Computed values

According to ωB97M-V//PBE0-D3(BJ) in PySCF, the gas-phase reaction Al(dmap)Cl2 → Al(CH3N(CH2)CH3)Cl2 + CH3CHO (dmap: 1-dimethylamino-2-propoxide) (remark: not checked against measurements) has a reaction enthalpy at 298 K of 273.7 kJ/mol.